Crystal & Symmetry & System & Functional & Result \\
\hline
PdPt2Ni12 & C2/m, monoclinic & - & GGA-PBEsol & magnetic moment 0.59 μB per atom \\
alpha-LiGaO2 & R-3m & (11-20) surface, 5.8 Å film & GGA-PBEsol & electron affinity 3.31 eV \\